Computed values

Q: What does LDA give for a neutral missing O atom (site 3 of 3) in Mg2CdSn3O6 (Cm, monoclinic) (48 atoms per supercell, pure elements as reference) (remark: doubtful: it includes the strain energy of another functional's geometry)?
A: The formation energy E_f is 4.4 eV.

Task: estimate the r²SCAN+rVV10+SOC result for Hf2Ti2SnS10 (C2/m) (remark: doubtful: it includes the strain energy of another functional's geometry).
Answer: E_form -1.5 eV per atom

Task: estimate the DSH result for ordered PbSe0.25Te0.75 (Cmmm, orthorhombic).
Answer: calculated widest gap in the density of states around EF 0.700 eV and calculated HOMO-LUMO gap 0.700 eV

Task: estimate the HSE06 result for a TiVMoCo(110) slab (F-43m, cubic) (d_slab = 8.4 Å).
Answer: vacuum work function 4.6 eV

Q: What does LDA give for Sc5Ga2Te (Fmmm)?
A: The density of states within about 0.4 eV of the Fermi energy is 1.221 states/eV per atom.

Q: What does r²SCAN give for a Ti2Ge(101) slab (I4/mcm, tetragonal) (d_slab = 3.9 Å)?
A: The density of states within about 0.2 eV of the Fermi energy is 1.238 states/eV per atom.

Task: estimate the HSE06 result for RbNaPtAs2 (Cmcm, orthorhombic).
Answer: calculated widest gap in the density of states around EF 1.247 eV and calculated HOMO-LUMO gap 1.247 eV

Q: What does HSE06+D3(BJ) give for Hf2ZrNbS8 (P-3m1)?
A: The density of states within about 0.4 eV of the Fermi energy is 0.175 states/eV per atom.

Q: What does HSE06 give for a KAcSeTe(11-20) slab (R3m, rhombohedral) (d_slab = 7.0 Å)?
A: The electron affinity is 2.3 eV.

Q: What does HSE03 give for an Al2Se3(110) slab (Imm2, orthorhombic) (d_slab = 10.9 Å)?
A: The calculated minimum direct band gap is 2.847 eV.
Experimentally, bulk Al2Se3 (wurtzite, P63mc) has a band gap of 3.1 eV (298 K).

Q: What does HSE06 give for Fe at the Pd position (11-fold site) in Pd2Si (P31m, trigonal) (on 1 of 18 sublattice sites)?
A: The density of states within about 0.4 eV of the Fermi energy is 0.160 states/eV per atom, the DOS spin polarization near EF is -13.48 %, the net μ_spin per cell is 2.818 μB and the largest local magnetic moment (spin contribution) is 2.965 μB.

Q: What does r²SCAN give for a neutral missing Al atom (site 3 of 6) in GaAl6P6As (R3m, rhombohedral) (42-site supercell)?
A: The mean outward relaxation of the nearest neighbours around the defect is 0.023 Å and the maximum host-atom displacement Δr_max is 0.031 Å.